{"formula": "Ti₃VC₂Ga₂", "sg": "P3m1", "xc": "MACE-MPA-0 (machine-learned potential)", "E_f [eV/atom]": -0.73}
{"formula": "NiAs-type magnesium telluride", "case": "+3% biaxial strain in the (11-20) plane, other dimensions held", "xc": "r²SCAN", "remark": "without LO-TO splitting", "highest optical phonon frequency at Γ [1/cm]": 287}
{"formula": "scheelite strontium tungstate", "sg": "I4₁/a", "xc": "PBE0", "calculated band-gap energy [eV]": 6.67}
{"formula": "Ni-Au-Zn-Cu compound Ni₆Au₃Zn₂Cu", "sg": "C2/m", "xc": "PET-OMat-S (machine-learned potential)", "cell volume per atom [A^3/atom]": 13.1}